Task: estimate the SCAN result for PbCu2BeTe4 in I-4, tetragonal (remark: doubtful: it includes the strain energy of another functional's geometry).
Answer: formation energy -0.17 eV/atom

Task: estimate the SevenNet-l3i5 (machine-learned potential) result for GeBi2Se2Te2 in R-3m, rhombohedral (remark: doubtful: it relaxed to a cell whose proportions differ from the given one's by over 8%; without LO-TO splitting).
Answer: highest zone-center phonon frequency 163 cm-1

Q: What does TASK give for InScS3 in Cmc21, orthorhombic?
A: The calculated smallest direct gap is 2.662 eV.

Q: What does SevenNet-l3i5 (machine-learned potential) give for CuZr in Cm (-1.5% uniaxial strain along [001])?
A: The volume is 17.6 Å³/atom.